DFT results

Crystal & Space group & Case & Method & Result \\
\hline
Ca$_3$CrN$_3$ & Cmcm, orthorhombic & lattice fixed to that of Ca$_3$TiN$_3$ & DFT (r2SCAN) & DOS within ~0.4 eV of E$_F$ 0.190 states/eV per atom; spin polarisation near the Fermi level 60.80 %; largest local spin magnetic moment μ$_{spin}$ 0.941 μ_B \\
HfPt$_6$Ag & Amm2, orthorhombic & - & DFT (PBEsol) & DOS within ~0.4 eV of E$_F$ 0.776 states/eV per atom; total energy with respect to the P4/mmm-ordered phase 9.971 meV/atom \\